First-principles data

Sr8SnPbO12 (R-3, rhombohedral) by optPBE-vdW -> ΔE_mix vs. R-3c Sr4SnO6 and R-3c Sr4PbO6 0.579 meV atom⁻¹